DFT results

## gas-phase reaction TiF3(OH) → TiF2(OH) + F
PBE0-D3(BJ) results
initial-state Ti-F bond length for the ligand that is lost: 1.751 Å
summed Wiberg-Mayer bond order to the departing ligand: 0.87
relaxed stretching force constant of the bond being broken: 442 N/m
Bader charge of the leaving ligand in the reactant: -0.64 e
electronic bond dissociation energy without fragment relaxation: 591 kJ mol⁻¹

## the gas-phase reaction TiCp2F2 → TiCp2F + F
PBE0-D3(BJ) results
initial-state Ti-F bond length for the ligand that is lost: 1.818 Å
summed Wiberg-Mayer bond order to the departing ligand: 0.75
relaxed stretching force constant of the bond being broken: 302 N/m
Bader charge of the leaving ligand in the reactant: -0.69 e
electronic bond dissociation energy without fragment relaxation: 501 kJ mol⁻¹